CSi5 in I-4m2, No. 119, nitrogen-on-carbon substitution, 1/5 substitution / LAK (remark: doubtful: it includes the strain energy of another functional's geometry) / substitution energy 0.10 eV
niobium monophosphide (NbP) in I4_1md, No. 109, titanium-on-niobium substitution, 1/18 substitution / PET-OMat-S (machine-learned potential) / substitution energy -0.21 eV
C2TaTi in R-3m, No. 166, boron-on-carbon substitution, 1/14 substitution / vdW-DF-C09 (remark: doubtful: it includes the strain energy of another functional's geometry) / substitution energy 0.50 eV
MoSSe in P-6m2, No. 187, arsenic-on-selenium substitution (site 1 of 2), 1/12 substitution / LDA (remark: doubtful: it includes the strain energy of another functional's geometry) / substitution energy 1.45 eV
CSi7 in R3, No. 146, aluminum-on-carbon substitution, 1/4 substitution / PET-OMat-S (machine-learned potential) / substitution energy -0.54 eV
AlCu2GaO4 in P-3m1, No. 164, mercury-on-copper substitution, 1/8 substitution / SevenNet-0 (machine-learned potential) / substitution energy 1.21 eV
Al2In3N5 in R3m, No. 160, lead-on-indium substitution (site 2 of 3), 1/12 substitution / MACE-MPA-0 (machine-learned potential) / substitution energy 1.53 eV
ZnTe in F-43m, Bi substituting for Te, 1 in 16 / PET-OMat-S+D3(BJ) (machine-learned potential) / substitution energy 1.79 eV